Calculated properties

## cubic RuSeS (No. 198)
r2SCAN+rVV10 results
calculated density: 7.27 g/cm³
atomization energy per atom: 4.78 eV/atom

## hexagonal Sc3Ir2PdAl3 (No. 189)
r2SCAN meta-GGA results
calculated density: 7.60 g/cm³
formation energy with respect to competing phases: 81 meV atom⁻¹
atomization energy per atom: 5.52 eV/atom
electronic density of states at the Fermi level N(EF): 0.61 per eV per atom

## CrVO3F (Amm2)
r2SCAN+U results
calculated density: 4.56 g/cm³

## rhombohedral LiV3O6 (No. 148)
r2SCAN meta-GGA results
calculated density: 4.47 g/cm³
atomization energy per atom: 5.88 eV/atom
electronic density of states at the Fermi level N(EF): 0.352 per eV per atom

## hexagonal Hf2ZrO6 (No. 189)
r2SCAN meta-GGA results
calculated density: 10.19 g/cm³
formation energy with respect to competing phases: 147 meV atom⁻¹
atomization energy per atom: 7.57 eV/atom

## monoclinic KFeCl4 (No. 11)
r2SCAN+U+rVV10 results
calculated density: 2.35 g/cm³
formation energy with respect to competing phases: 13 meV atom⁻¹

## tetragonal RbK2PdF5 (No. 127)
r2SCAN meta-GGA results
calculated density: 3.81 g/cm³
formation energy with respect to competing phases: -1 meV atom⁻¹
atomization energy per atom: 3.72 eV/atom

## monoclinic TbS2 (No. 9)
r2SCAN meta-GGA results
calculated density: 6.07 g/cm³

## tetragonal LiYVO4 (No. 129)
r2SCAN+U results
calculated density: 4.35 g/cm³
formation energy with respect to competing phases: 110 meV atom⁻¹

## orthorhombic K2Pb2Ge2O9 (No. 63)
r2SCAN meta-GGA results
calculated density: 5.53 g/cm³
formation energy with respect to competing phases: 47 meV atom⁻¹
atomization energy per atom: 4.22 eV/atom

## monoclinic LuNi2Sn2 (No. 11)
r2SCAN meta-GGA results
calculated density: 9.42 g/cm³
formation energy with respect to competing phases: 73 meV atom⁻¹
atomization energy per atom: 4.44 eV/atom
electronic density of states at the Fermi level N(EF): 0.47 per eV per atom

## Li2HfV2O5 (P-1)
r2SCAN meta-GGA results
calculated density: 6.44 g/cm³
formation energy with respect to competing phases: 43 meV atom⁻¹
atomization energy per atom: 6.01 eV/atom